DFT results

[r2SCAN+rVV10] SiO2(101) (α-cristobalite, 4.9 single silanols/nm²), band of the symmetric Hf-N stretch of N bonded to two C and Hf (mixed with the rock of CH3 bonded to N; symmetric N-C stretch of CH3 bonded to N; one mode per cell) at the reacting site after the step La-O-H* + Hf(NMe2)4 → La-O-Hf(NMe2)3* + HNMe2 (earlier: LaCp3 binds at O-H and loses Cp as CpH, then H2O replaces the grafted group's Cp with OH, releasing CpH (twice)), slab model with a cell area of 1.6 nm² (remark: other bonds also changed, which the equation doesn't show; the product may have lower forms): average bond length for the stretching mode = 2.037 Å, axial component of the bond's Cartesian interatomic force constant = 18.4 eV/Å², share of the assigned vibration in the band = 44 %